| crystal | symmetry | method | result | experiment |
|---|---|---|---|---|
| CsNbTe2 | P6_3/mmc | G₀W₀@r2SCAN | electrons' onset of fast impact ionisation by G0W0 2.6 eV; computed band gap by G0W0, as the ionisation rates use it 0.66 eV; holes' onset of fast impact ionisation by G0W0 3.4 eV; lifetime of electrons 15 eV above the conduction bottom by G0W0 0.57 fs | - |
| NaScSi | P4/nmm | G₀W₀@r2SCAN | electrons' onset of fast impact ionisation by G0W0 2.7 eV; computed band gap by G0W0, as the ionisation rates use it 1.10 eV; holes' onset of fast impact ionisation by G0W0 1.5 eV; lifetime of electrons 15 eV above the conduction bottom by G0W0 0.27 fs | - |
| Li2ZnGa2O5 | Cm | G₀W₀@r2SCAN | electrons' onset of fast impact ionisation by G0W0 12.6 eV; holes' onset of fast impact ionisation by G0W0 12.2 eV; lifetime of electrons 15 eV above the conduction bottom by G0W0 4.18 fs; computed band gap by G0W0, as the ionisation rates use it 3.75 eV | - |
| ZrI2 | P6_3/mmc | G₀W₀@r2SCAN | electrons' onset of fast impact ionisation by G0W0 2.4 eV; holes' onset of fast impact ionisation by G0W0 4.5 eV; lifetime of electrons 15 eV above the conduction bottom by G0W0 0.46 fs; computed band gap by G0W0, as the ionisation rates use it 0.95 eV | ZrI2 (α (β-MoTe2 type), P21/m): band gap = 0.1 eV (approximate, electrical) |